Computed values

Compound; System; Theory; Remark; Result
bare TiN(100); "MoCl5 adsorbed on a full inhibitor layer of 2,2,6,6-tetramethyl-3,5-heptanedione (enol) (bound by Hthd → C11H19O2* + ½ H2; 1.7 per nm²), 1.78 nm² cell, gas at 10 Pa"; transition-state theory on optB88-vdW//r²SCAN+rVV10; "not checked against measurements; with estimated vibrations"; log10(equilibrium coverage) of the molecularly adsorbed species at 400 °C, as a fraction of sites and with reactions neglected 0.0
adsorbate-free amorphous Al2O3; reaction Ru(tmm)(CO)3 → Ru(tmm)(CO)2* + CO (Ru(tmm)(CO)3 = tricarbonyl(trimethylenemethane)ruthenium), 1.11 nm² supercell, gas pressure 10 Pa; transition-state theory on rev-vdW-DF2//r²SCAN+rVV10; "this method missed its lab check on sticking probabilities; one patch of a glass that a learned potential made; the adsorbed molecule has a nearly broken bond"; "Arrhenius activation energy referenced to the adsorbed state at 250 °C 1.35 eV; log10(k/s⁻¹) from the adsorbed state at 250 °C 1.7"
bare Cu(111); "bis(acetylacetonato)dicarbonylruthenium adsorbed on a full inhibitor layer of aniline (bound by aniline → C6H6N* + ½ H2; 5.4 per nm²), 1.48 nm² cell, gas at 10 Pa"; transition-state theory on optB88-vdW//r²SCAN+rVV10; "not checked against measurements; with estimated vibrations"; log10(equilibrium coverage) of the molecularly adsorbed species at 250 °C, as a fraction of sites and with reactions neglected -8.9
amorphous HfO2 surface bearing 6.7 OH groups per nm²; reaction Si3H8 → SiH2(SiH3)* + SiH3*, in-plane cell area 1.19 nm²; optB88-vdW//r²SCAN+rVV10; "not checked against measurements; one patch of a glass that a learned potential made; other bonds change too"; final-state energy with products adsorbed, relative to reactants at infinite separation -0.52 eV
W(110)-(2×1)-O (0.5 ML, threefold hollow sites); "reaction Hf(NMe2)4 → C8H23HfN4* + H* (by C-H scission, on the surface's metal atoms; Hf(NMe2)4 = tetrakis(dimethylamido)hafnium) at a full inhibitor layer of butanethiol (bound by BuSH → C4H9S* + ½ H2; 5.3 per nm²), 1.70 nm² supercell, gas pressure 10 Pa"; transition-state theory on rev-vdW-DF2//r²SCAN+rVV10; "not checked against measurements; from a constrained structure, not a true saddle; the final products' energy is unknown; with estimated vibrations"; "log10 of the net rate per site in s⁻¹ at 150 °C, ignoring competing reactions -50.3; log10 of the net rate per site in s⁻¹ at 250 °C, ignoring competing reactions -42.1; log10 of the net rate per site in s⁻¹ at 350 °C, ignoring competing reactions -36.4"
bare Ir(111); "reaction Hf(NMe2)4 → C8H23HfN4* + H* (by C-H scission; Hf(NMe2)4 = tetrakis(dimethylamido)hafnium) at a full inhibitor layer of aniline (bound by aniline → aniline*; 1.3 per nm²), less one molecule per cell,, 1.59 nm² cell, gas at 10 Pa"; transition-state theory on r²SCAN+rVV10; "not checked against measurements; assumes that the H is carried off; with estimated vibrations"; "log10 of the net rate per site in s⁻¹ at 150 °C, ignoring competing reactions 4.1; log10 of the net rate per site in s⁻¹ at 250 °C, ignoring competing reactions 4.1; log10 of the net rate per site in s⁻¹ at 350 °C, ignoring competing reactions 4.0"
Cl- and NH-capped β-Si3N4(0001) (6.0 and 6.0 sites/nm², respectively); reaction Cl* + RuO4 → RuO4Cl* (bound by one of its O in the place of that Cl), in-plane cell area 1.50 nm²; HSE06-D3(BJ)//r²SCAN+rVV10; "r2SCAN+rVV10 missed its lab check on barriers; a lower path may exist"; "E_a from the adsorbed state 1.97 eV; saddle-point energy relative to the isolated reactants 1.64 eV"
clean Ru(10-10); "reaction [C6H5N]H* + Ru(EtCp)2 → [C6H5N]Ru(EtCp)* + EtCpH (Ru(EtCp)2 = bis(ethylcyclopentadienyl)ruthenium) at a full inhibitor layer of aniline (bound by aniline → C6H6N* + ½ H2; 3.3 per nm²), in-plane cell area 0.92 nm²"; optB88-vdW//r²SCAN+rVV10; "not checked against measurements; a spectator ligand has slipped on or left its metal; an unconfirmed saddle; its electronic state is in doubt; r2SCAN+rVV10's magnetism here may be an artefact"; saddle-point energy relative to the isolated reactants 2.05 eV
clean Co(0001); "reaction [C5H7O2]* + CoCp(CO)2 → [C5H7O2]Co(C5H5)(CO)* + CO (CoCp(CO)2 = dicarbonyl(cyclopentadienyl)cobalt) at a full inhibitor layer of acetylacetone (enol) (bound by Hacac → C5H7O2* + ½ H2; 2.7 per nm²), in-plane cell area 1.47 nm²"; optB88-vdW//r²SCAN+rVV10; not checked against measurements; "final-state energy with products adsorbed, relative to reactants at infinite separation 1.31 eV; overall energy change of reaction from isolated reactants to isolated products 1.45 eV"
amorphous SiO2 surface bearing 4.1 OH groups per nm²; "Si(NCO)4 adsorbed on a full inhibitor layer of (dimethylamino)trimethylsilane (bound by SiMe3(NMe2) + H* → SiC3H9* + C2H7N; 2.8 per nm²), 1.45 nm² supercell, gas pressure 10 Pa"; transition-state theory on optB88-vdW//r²SCAN+rVV10; "not checked against measurements; one patch of a glass that a learned potential made; the slab has a lower form; with estimated vibrations"; log10(equilibrium coverage) of the molecularly adsorbed species at 250 °C, as a fraction of sites and with reactions neglected -5.3
amorphous WO3 with an OH density of 4.1 nm⁻², as a model of native W oxide; "reaction O-H* + HfCl4 → O-HfCl3* + HCl at a full inhibitor layer of trimethoxy(propyl)silane (bound by Si(nPr)(OMe)3 + H* → SiC5H13O2* + CH4O; 2.0 per nm²), in-plane cell area 1.46 nm²"; HSE06-D3(BJ)//r²SCAN+rVV10; "not checked against measurements; one patch of a glass that a learned potential made"; "final-state energy with products adsorbed, relative to reactants at infinite separation -0.62 eV; overall energy change of reaction from isolated reactants to isolated products -0.34 eV"
clean Mo(110); "reaction MoCl5 → MoCl4* + Cl* at a full inhibitor layer of (dimethylamino)dimethyl(3,3,3-trifluoropropyl)silane (bound by SiMe2(C2H4CF3)(NMe2) → SiC7H15NF3* + ½ H2; 2.0 per nm²), in-plane cell area 1.54 nm²"; optB88-vdW//r²SCAN+rVV10; "not checked against measurements; other bonds change too"; final-state energy with products adsorbed, relative to reactants at infinite separation -5.17 eV
amorphous MoO3 with 4.1 OH/nm² (model of the native oxide on Mo); reaction Mo(C6H6)2 → C12H11Mo* + H* (by C-H scission, and then H2O leaves to the gas, taking the surface's OH with it), in-plane cell area 1.46 nm²; r²SCAN+rVV10; "a structure isn't fully relaxed; its electronic state is in doubt; one patch of a glass that a learned potential made; other bonds change too"; "minimum possible magnitude of the transition state's imaginary frequency 860 cm⁻¹; ZPE correction to the transition-state energy, relative to the separated reactants -0.08 eV"